DFT results

r2SCAN+rVV10 predicts that FrCmTe2 [P63/mmc] has a ΔEf of -1.54 eV/atom.
r2SCAN gives NiPt2 [P-3m1] a ΔEf of -0.14 eV/atom.
r2SCAN+rVV10 predicts that AsHgP [P-1] has a ΔEf of 0.10 eV/atom.
r2SCAN+rVV10 gives BaCaSb [P4/nmm] a ΔEf of -1.08 eV/atom.
r2SCAN+U gives F6InK2V [P-1] a ΔEf of -2.87 eV/atom.
r2SCAN predicts that CaLi2O7Ta2 [Cmcm] has a ΔEf of -3.04 eV/atom.
r2SCAN gives N2SSc4Zn [P-6m2] a ΔEf of -1.62 eV/atom.
r2SCAN+U predicts that CoNa4O8Rh3 [R-3m] has a ΔEf of -1.44 eV/atom.
r2SCAN gives Ni4P2V [P42/mnm] a ΔEf of -0.56 eV/atom.
r2SCAN gives AgCLa [C2/m] a ΔEf of -0.27 eV/atom.
r2SCAN+rVV10 gives Ag2Cl6RbTl [R3] a ΔEf of -1.10 eV/atom.
r2SCAN gives LaAu2Ge [P63/mmc] a ΔEf of -0.66 eV/atom.
r2SCAN predicts that In2MgRh2 [P4/mbm] has a ΔEf of -0.47 eV/atom.
r2SCAN predicts that Np2O6Y [P-3m1] has a ΔEf of -3.63 eV/atom.
r2SCAN gives Ga2Rh2Y [I4/mmm] a ΔEf of -0.88 eV/atom.
r2SCAN predicts that Ti3Ga2Al [C2/c] has a ΔEf of -0.46 eV/atom.
r2SCAN+U predicts that Ce2Ge3O9 [P-1] has a ΔEf of -2.68 eV/atom.
r2SCAN predicts that Bi2O5Te [P21/c] has a ΔEf of -1.16 eV/atom.
r2SCAN gives Y4Pt3Cu [Pm] a ΔEf of -1.10 eV/atom.
r2SCAN+rVV10 predicts that Ir(SH)S [P21/m] has a ΔEf of -0.35 eV/atom.
r2SCAN+rVV10 predicts that Ba3Tl4Sb4 [Immm] has a ΔEf of -0.70 eV/atom.
r2SCAN predicts that LaPt2Sc2 [I4/mmm] has a ΔEf of -1.10 eV/atom.
r2SCAN predicts that N2OTi2 [P1] has a ΔEf of -2.13 eV/atom.
r2SCAN gives InSn4 [Cmmm] a ΔEf of 0.11 eV/atom.